[r2SCAN+U] monoclinic Ni11V2O16 (Cm): V/N = 10 Å^3/atom
[Boltzmann equation in PET-MAD, on a structure that the potential relaxed and DFT didn't] monoclinic FeNiGe2P6 (C2), temperature: 300: Tr(κ_L)/3 at room temperature (BTE, ML interatomic potential) = 13.77 W/mK, highest principal lattice thermal conductivity at room temperature from the Peierls–Boltzmann equation with a machine-learned force field = 17.24 W/mK, phonon thermal conductivity κ_ph in the direction where it is lowest, from the Boltzmann equation with an ML potential at room temperature = 9.39 W/mK, κ_L anisotropy (max/min) at room temperature from the phonon BTE with an ML potential = 1.84, directionally averaged lattice thermal conductivity κ_L of the isotopically pure crystal at room temperature from the phonon BTE with an ML potential = 14.28 W/mK, mean relative phonon linewidth at room temperature (BTE, machine-learning potential) = 0.52 %
[r²SCAN] SiO2 (C2/m): net magnetization = 0.0 μ_B/atom
[PBE0] cubic ordered Ba0.25Sr1.75GaNbO6 (P-43m): V/N = 12 Å^3/atom
[a learned potential, harmonic, on a structure that the potential relaxed and DFT didn't] orthorhombic BaInO (Pmma): MLIP-predicted lowest ω_opt(Γ) (< 0 if imaginary) = 31 cm^-1, highest zone-centre mode wavenumber from an ML force field neglecting LO/TO splitting = 382 cm^-1, phonon ω_min over cell-doubling q (ML potential, < 0 if imaginary) = 13 cm^-1, frequency of the most unstable phonon mode with a machine-learned interatomic potential (negative, or 0 if all modes are stable) = 0 cm^-1, maximum phonon frequency (machine-learning potential) = 390 cm^-1, average vibrational frequency calculated with a machine-learned force field = 137 cm^-1
[r²SCAN] monoclinic Mg3P8 (C2): crystal density = 2.25 g cm⁻³, energy relative to competing phases = 42 meV per atom, cohesion energy = 3.37 eV atom⁻¹
[r2SCAN+rVV10] Ta3Te4 (P63/m): formation energy from the elements = -0.3 eV atom⁻¹
[HSE] monoclinic Be2PN3 (Cc): lattice thermal conductivity along the most conductive direction at room temperature from the Boltzmann transport equation with HSE06 = 173.70 W/mK
[r2SCAN+rVV10] orthorhombic ordered Mg0.75Cd0.25Po (Pmn21): lattice thermal conductivity along the a axis at room temperature from the Boltzmann transport equation with r2SCAN = 2.01 W/mK, b-axis κ_l at room temperature obtained by solving the BTE with the r²SCAN functional = 1.80 W/mK, lattice thermal conductivity along [001] at room temperature obtained by solving the BTE with r2SCAN force constants = 2.38 W/mK, phonon mean free path at 50% cumulative lattice thermal conductivity at room temperature (BTE, r2SCAN) = 88.3 nm, direction-averaged phonon thermal conductivity of the isotopically pure crystal at room temperature from the Boltzmann transport equation with r2SCAN = 2.07 W/mK, r2SCAN+rVV10 four-phonon scattering fraction for heat-carrying modes at room temperature = 27 %
[HSE] orthorhombic PdSiSe (Pca21): calculated smallest direct gap = 0.93 eV
[HSE06 with spin-orbit coupling where it matters, over all directions] tetragonal ordered HgSn0.5Si0.5P2 (I-4): average electron effective mass = 0.09 m₀
[r²SCAN] Ra3Sn (Pnma): net magnetization = 0.0 μ_B/atom
[G₀W₀@r2SCAN, with spin-orbit coupling where it matters, averaged at 300 K, over all directions] tetragonal BeSi5C4N2 (P-4m2), start: r²SCAN, carriers: electrons: G0W0 avg. electron mass m* = 0.32 m₀
[r2SCAN, for the best-conducting or the mean polarisation] CaF2-type CoSi2 (remark: above a zero of ε1 at 1.93 eV that is too damped to count): lowest plasmon energy for the most conductive or the average polarisation = 21.21 eV
[r2SCAN+rVV10] trigonal Hg(IO3)2 (P3): formation energy from the elements = -0.4 eV atom⁻¹
[phonons alone in r2SCAN, at 300 K] cubic LiAg2Zn (Fm-3m), spin-orbit: if heavy: resistivity due to phonon scattering at room temperature, calculated with the r2SCAN functional and any correction for spin-orbit interaction = 5.59 μΩ·cm, electron mean free path λ at room temperature (r2SCAN, with any SOC correction) = 15.3 nm
[Boltzmann equation in the hybrid HSE06] monoclinic LiCuO2 (C2/m), temperature: 300: HSE06 average phonon linewidth-to-frequency ratio at room temperature = 8.6 %
[G₀W₀@r2SCAN, before the exciton] tetragonal Ba2MgH2O2 (I4/mmm): calculated G0W0 band gap without excitonic effects = 5.14 eV
[r²SCAN] orthorhombic CaV4O11 (Cmcm): formation energy from the elements = -2.6 eV atom⁻¹
[r²SCAN] cubic NaLa3O4 (Pm-3m): smallest principal plasma frequency ħω_p = 4.77 eV, plasma frequency anisotropy ω_p,mid/ω_p,max along the principal axes = 1, flat-surface solar absorptance = 41 %, visible light transmission (VLT) at 10 nm film thickness = 91 %, plasmonic quality factor −ε_1/ε_2 at 633 nm = 1.84, reflectance at 633 nm = 65 %
[r²SCAN] tetragonal Sc2CoRh (P4/mmm): net magnetization = 0.0 μ_B/atom
[ensemble Monte Carlo (on r2SCAN's valleys corrected by HSE06)] rhombohedral MgAl2Se4 (R-3m), bands: hse06, direction: fastest, kelvin: 300, field: 100, length: 50: electron v_d,max = 1.67 10⁷ cm/s, field strength at which the electron drift velocity rises to 90% of its maximum = 45 kV/cm, (v_peak − v_d(2E_peak))/v_peak for electrons = 16 %, electron v_d (100 kV/cm) = 1.48 10⁷ cm/s, mean electron energy ⟨E⟩ (F = 100 kV/cm) = 0.317 eV, transient electron drift velocity averaged over the initial 50 nm at 100 kV/cm = 2.17 10⁷ cm/s
[vdW-DF-cx] monoclinic ThTeSe2 (P21/m): net magnetization = 0.0 μ_B/atom
[r²SCAN] AlRhO3 (R3c): V/N = 10 Å^3/atom
[r²SCAN] tetragonal NiSi3P4 (I-42m): net magnetization = 0.0 μ_B/atom
[GGA-PBEsol] cubic CoAl2(311) slab (Fm-3m), spin polarization neglected: E_surf = 1.7 J/m^2
[r²SCAN] R-Nb2O5: lattice thermal conductivity along the a axis at room temperature from the Boltzmann transport equation with r2SCAN = 7.01 W/mK, b-axis κ_l at room temperature obtained by solving the BTE with the r²SCAN functional = 10.66 W/mK, lattice thermal conductivity along [001] at room temperature obtained by solving the BTE with r2SCAN force constants = 10.44 W/mK, phonon mean free path at 50% cumulative lattice thermal conductivity at room temperature (BTE, r2SCAN) = 22.5 nm, direction-averaged phonon thermal conductivity of the isotopically pure crystal at room temperature from the Boltzmann transport equation with r2SCAN = 9.38 W/mK, four-phonon scattering rate of heat-carrying phonons normalized to their total rate at room temperature (Boltzmann equation, r2SCAN functional) = 9.0 % [experimental value: Nb2O5 (amorphous): thermal conductivity = 1.1 W/(m K) (film, 298 K, after heating to 500 C, picosecond thermoreflectance), thermal conductivity = 1 W/(m K) (film, 298 K, before heating, picosecond thermoreflectance)]
[r2SCAN+rVV10] orthorhombic RbBa2GaTe4 (Pnma): K_0 = 25 GPa
[r2SCAN+rVV10] orthorhombic Tl2Cu2SiTe4 (Ibam): V/N = 28 Å^3/atom
[r²SCAN] Ca2YC6 (C2/m): width of the transparency window above the lowest plasmon = 1.52 eV, photon-energy span of the hyperbolic band = 1.09 eV, C* = 23, L* = 44, a* value = 15, b* = 17
[an optimally tuned hybrid (PBE-based, with a spin-orbit correction)] tetragonal ordered BeTe0.5Se0.5 (I-42d): calculated difference between the minimum direct gap and the fundamental gap with the optimally tuned hybrid functional = 0.00 eV
[r²SCAN] hexagonal BaLa4Si3O13(10-12) slab (P63): E_surf = 1.0 J/m^2